SiGe [Pmma] by r²SCAN => density 3.915 g cm⁻³, average nearest-neighbour interatomic distance 2.386 Å, unit cell dimension a 3.922 Å, b lattice parameter 3.927 Å, c-axis length 5.546 Å, Si-site bond length averaged over the 4 nearest neighbours 2.386 Å
CsRb2NaF4 [Imm2] by r²SCAN => density 3.872 g cm⁻³, average nearest-neighbour interatomic distance 2.461 Å, unit cell dimension a 3.825 Å, b lattice parameter 6.667 Å, c-axis length 13.55 Å, Na-site bond length averaged over the 4 nearest neighbours 2.214 Å
Lu4TeS5 [Pm] by HSE06 => density 6.364 g cm⁻³, average nearest-neighbour interatomic distance 2.655 Å, unit cell dimension a 6.785 Å, b lattice parameter 3.951 Å, c-axis length 9.815 Å, conventional unit cell angle β 101.6 deg
LaO2 [I4/mmm] by r²SCAN => density 6.933 g cm⁻³, average nearest-neighbour interatomic distance 2.144 Å, unit cell dimension a 3.465 Å, c-axis length 6.819 Å, average distance from the O site to its first coordination shell 2.014 Å
full-Heusler Co2FeSi, +0.75% biaxial strain in the (001) plane by r²SCAN => density 7.573 g cm⁻³, average nearest-neighbour interatomic distance 2.431 Å, minimum distance from Si to its nearest neighbors 2.431 Å, maximum distance from Si to its first-shell neighbors 2.431 Å, εzz (z normal to the (001) plane) -0.719 %
La2AlTe [Cmcm] by r²SCAN => density 5.521 g cm⁻³, average nearest-neighbour interatomic distance 3.123 Å, unit cell dimension a 4.710 Å, b lattice parameter 24.81 Å, c-axis length 4.451 Å, Al-site bond length averaged over the 9 nearest neighbours 3.231 Å
Mg3Hg2O5 [R-3m] by r²SCAN => density 8.149 g cm⁻³, average nearest-neighbour interatomic distance 2.183 Å, unit cell dimension a 3.120 Å, c-axis length 40.18 Å, Hg-site bond length averaged over the 6 nearest neighbours 2.438 Å
PbZn3S3Te [P3m1] by r²SCAN => density 5.192 g cm⁻³, average nearest-neighbour interatomic distance 2.444 Å, unit cell dimension a 4.025 Å, c-axis length 14.30 Å, Pb-site bond length averaged over the 4 nearest neighbours 2.840 Å
TiZr3SSe7 [P3m1] by r2SCAN+D3(BJ) => density 5.166 g cm⁻³, average nearest-neighbour interatomic distance 2.635 Å, unit cell dimension a 3.717 Å, c-axis length 24.35 Å, Zr-site bond length averaged over the 6 nearest neighbours 2.658 Å
HgSe (mercury selenide) [R3m] by r²SCAN => density 7.847 g cm⁻³, average nearest-neighbour interatomic distance 2.677 Å, unit cell dimension a 4.372 Å, c-axis length 32.16 Å, Hg-site bond length averaged over the 4 nearest neighbours 2.678 Å [experiment: HgSe (cubic, F-43m): density 8.21 g/cm³ (298 K)]
Li3TaSe2Te2 [Cmm2] by HSE06 => density 3.783 g cm⁻³, average nearest-neighbour interatomic distance 2.528 Å, unit cell dimension a 8.824 Å, b lattice parameter 9.461 Å, c-axis length 6.467 Å, Ta-site bond length averaged over the 4 nearest neighbours 2.503 Å
Ge2SeS [Cm] by r2SCAN+rVV10 => density 4.721 g cm⁻³, average nearest-neighbour interatomic distance 2.450 Å, unit cell dimension a 6.376 Å, b lattice parameter 11.04 Å, c-axis length 7.957 Å, conventional unit cell angle β 105.1 deg
AgH [P63/mmc] by r²SCAN => density 8.699 g cm⁻³, average nearest-neighbour interatomic distance 2.183 Å, unit cell dimension a 3.039 Å, c-axis length 5.197 Å, H-site bond length averaged over the 6 nearest neighbours 2.183 Å
Sr3PBr3 [Pm-3m] by r²SCAN => density 3.720 g cm⁻³, average nearest-neighbour interatomic distance 3.099 Å, unit cell dimension a 6.199 Å, Sr-site bond length averaged over the 6 nearest neighbours 3.099 Å
K2Ca2I5Br [P1] by HSE06 => density 3.255 g cm⁻³, average nearest-neighbour interatomic distance 3.130 Å, unit cell dimension a 8.061 Å, b lattice parameter 8.116 Å, c-axis length 8.968 Å, mean bond length at the Br site for 4-fold coordination 3.179 Å
GaAlSb2 [I-42d] by r²SCAN => density 4.843 g cm⁻³, average nearest-neighbour interatomic distance 2.662 Å, unit cell dimension a 6.156 Å, c-axis length 12.31 Å, mean bond length at the Sb site for 4-fold coordination 2.666 Å